Simulation summary

formula  symmetry  method  density of states within about 0.2 eV of the Fermi level [states/eV per atom]  shear modulus (Hill average) [GPa]  Young's modulus (Hill average) [GPa]  Poisson's ratio (Hill average)  longitudinal speed of sound in a polycrystal [km/s]  transverse speed of sound in a polycrystal [km/s]
LaPdO4  P-1  DFT (PBEsol)  0.610  34.88  93.62  0.342  4.827  2.365